Computed values

According to DFT-PBEsol, a sheet of W3Se4S2 (remark: doubtful: the cell and its end members may not have kept one structure) has an enthalpy of mixing from the two-dimensional end members WS₂ and WSe₂ of the same structure type of -2.261 meV atom⁻¹.